Calculated properties

1. gas-phase ligand exchange AlH(CH3)2 + Al(N(CH3)2)3 → Al(N(CH3)2)(CH3)2 + AlH(N(CH3)2)2: ωB97X-D3(BJ) internuclear separation of the reacting Al–H bond in the first reactant 1.59 angstrom, BO_Mayer(Al–H) of the reacting bond in reactant 1 0.94, atomic charge of Al in the first reactant from Hirshfeld population analysis 0.55 e, Al–N interatomic distance for the bond undergoing reaction in the second reactant 1.78 angstrom, second-reactant Mayer bond order for the Al–N bond that undergoes reaction 1.11, Al Hirshfeld charge (reactant 2) 0.58 e
2. ligand-exchange pathway from WH$_2$Cl$_3$ + AlH$_3$ to WH$_3$Cl$_2$ + AlH$_2$Cl in the gas phase: ωB97X-D3(BJ) Al–H interatomic distance for the bond undergoing reaction in the second reactant 1.59 angstrom, second-reactant Mayer bond order for the Al–H bond that undergoes reaction 0.95, Al Hirshfeld charge (reactant 2) 0.49 e